TaMoN2 (P-3m1, trigonal) by LAK => DOS near E_F (about ±0.4 eV) 0.360 states/eV per atom
La4Li4SiGe3 (C2, monoclinic) by LDA => DOS near E_F (about ±0.4 eV) 0.838 states/eV per atom
TiNbRh6In4 (Fmmm, orthorhombic) by r²SCAN => DOS near E_F (about ±0.4 eV) 0.662 states/eV per atom
Sc3Fe2Co6Ni (R-3m, rhombohedral) by EV93 => DOS near E_F (about ±0.4 eV) 1.076 states/eV per atom, spin polarisation near the Fermi level -55.59 %, highest spin magnetic moment among all atomic sites 2.360 μB
Sr3MnBi2O9 (P-3m1, trigonal) by HSE => DOS near E_F (about ±0.4 eV) 0.070 states/eV per atom, spin polarisation near the Fermi level 10.21 %, highest spin magnetic moment among all atomic sites 3.094 μB
W5TiN6 (P3m1, trigonal) by rVV10 => DOS near E_F (about ±0.4 eV) 0.589 states/eV per atom
ZrMoSi2C4 (P3m1), P3m1 order with 20% unlike pairs by AM05 (remark: doubtful: the average over energy may be far from the value at the Fermi level itself, and can even change the other way) => DOS near E_F (about ±0.4 eV) 0.357 states/eV per atom
Ta6W5Ru (Immm, orthorhombic) by MGGAC => DOS near E_F (about ±0.4 eV) 0.555 states/eV per atom
TiRuAl (Amm2, orthorhombic) by LDA => DOS near E_F (about ±0.4 eV) 1.044 states/eV per atom
Pd2Pt2Ni7 (C2/m, monoclinic) by v2-sregTM => DOS near E_F (about ±0.4 eV) 1.224 states/eV per atom, spin polarisation near the Fermi level -63.68 %, highest spin magnetic moment among all atomic sites 0.796 μB
Cu2GaMnSe4 (Fmm2, orthorhombic) by r²SCAN => DOS near E_F (about ±0.4 eV) 0.351 states/eV per atom, spin polarisation near the Fermi level 66.71 %, highest spin magnetic moment among all atomic sites 4.027 μB
NbFe2Au8 (C2/m, monoclinic), in the unit cell of NbFe2Pd8 by r²SCAN => DOS near E_F (about ±0.4 eV) 0.472 states/eV per atom, spin polarisation near the Fermi level -32.97 %, highest spin magnetic moment among all atomic sites 3.132 μB